First-principles data

crystal  case  method  remark  formation energy starting from the H-saturated site, charge state q = +1 [eV]  formation energy starting from the H-saturated site, charge state q = 0 [eV]  formation energy starting from the H-saturated site, charge state q = -1 [eV]
•Ge≡Ge3 defect near the GeO2/Ge(001) interface  0.8 Å into the Ge from interface 1, Fermi level at the VBM of Ge, against H2 molecules  HSE06  one site in one model; not checked against measurements  1.16  0.77  0.83
silicon dangling bond with two Si neighbors and one O neighbor, near the interface of a HfO2/SiO2 bilayer on Si(001)  0.6 Å into the Si from interface 1, the upper (001) face of Si against SiO2, Fermi level at the VBM of Si, against H2 molecules  r²SCAN  one site in one model; not checked against measurements  1.10  1.22  2.29